* vacancy-ordered double perovskite cesium chloroplatinate, uniaxial strain ∥ [111]: -0.5%: DFT (LDA) average electron effective mass 0.78 m_0
* Ca2TiSnO6 (space group P4/mmm): SevenNet-l3i5 (machine-learned potential) volume 12.6 Å³ per atom
* Cu2InAlO4 (space group P2/m), +0.75% uniaxial strain along [010]: DFT-PBEsol ΔE vs. the undeformed cell 0.287 meV per atom, σ (uniaxial, tension positive) 1.270 GPa
* BiHf2KO6 (space group No. 123): DFT-PBE average electron effective mass 0.45 m_0